With r²SCAN, we obtain for LaSc2Cu2Ga2 [No. 166] a mean Bader basin volume V_Bader of La of 24.6 Å^3, a mean Bader basin volume V_Bader of Sc of 12.7 Å^3, a mean Bader basin volume V_Bader of Cu of 20.5 Å^3 and a mean Bader basin volume V_Bader of Ga of 25.2 Å^3.

Calculations on Mg2HfNbN4 [No. 10] with r²SCAN yield a mean Bader basin volume V_Bader of Mg of 4.7 Å^3, a mean Bader basin volume V_Bader of Hf of 10.2 Å^3, a mean Bader basin volume V_Bader of Nb of 10.4 Å^3 and a mean Bader basin volume V_Bader of N of 14.1 Å^3.